{"formula": "Langmuir–Hinshelwood step RuF5* + SiH3* → RuF4* + SiH3F* on Ru(0001)", "xc": "harmonic transition-state theory on RPBE//rev-vdW-DF2", "remark": "a lower path, on which other bonds change too, may exist; a reactant or product has no intact minimum; further bonds break past the saddle", "log10 k_fwd (s⁻¹ per site, unit coverages) at 200 °C": -0.1, "log10 k_fwd (s⁻¹ per site, unit coverages) at 300 °C": 2.1, "log10 k_fwd (s⁻¹ per site, unit coverages) at 400 °C": 3.6}